ZnRu2O4 in P41212 by r2SCAN → E_form -1.13 eV atom⁻¹